Calculated properties

Formula, Symmetry, Case, Method, Remark, Result
Ge2SnTe4, C2/m, -, GAM, -, average volume per atom 35.5 Å3/atom
Re3Pt12Cu, P4/mmm, +3% shear strain between [001] and [100], r2SCAN, -, computed energy gap 0.00 eV
Ti6RuPd, Pm-3, -, LDA, -, computed energy gap 0.00 eV
MnFe4Co2Pd, I4/mmm, -, HSE06, -, average DOS within approximately ±0.2 eV of the Fermi level 0.337 states/eV per atom; spin polarization around the Fermi energy -29.84 %; highest spin magnetic moment among all atomic sites 3.475 Bohr magnetons
ordered In0.25Al0.75P, Amm2, +2% biaxial strain in the (100) plane, PBEsol, without LO-TO splitting, highest Γ-point phonon frequency 410 1/cm
AgRu, Pm-3m, -, vdW-DF2, -, ΔH_f 0.83 eV atom⁻¹
Ni2Zn, Immm, -, LDA, -, average volume per atom 10.7 Å3/atom
TiSi3C4, Amm2, -, PBEsol, without LO-TO splitting, highest Γ-point phonon frequency 804 1/cm
C18H14O2Se2, P-1, -, LDA, doubtful, hole effective mass m_h* harmonically averaged over directions 1.668 mₑ
NaAlAg2Cl6, R3, at 6 GPa, r2SCAN, doubtful, hole effective mass m_h* harmonically averaged over directions 4.238 mₑ
epsilon-TeI4, -, +1.5% uniaxial strain along [001], LDA, -, computed energy gap 1.30 eV
CrPt5, P4/mmm, "+1% biaxial strain in the (001) plane, other dimensions held", PBEsol, -, average DOS within approximately ±0.2 eV of the Fermi level 1.280 states/eV per atom; spin polarization around the Fermi energy 5.71 %; element-resolved orbital moment for the most magnetic element 0.016 Bohr magnetons; strain energy 5.231 meV per atom; average of the two in-plane principal stresses (tension taken as positive) 5.949 GPa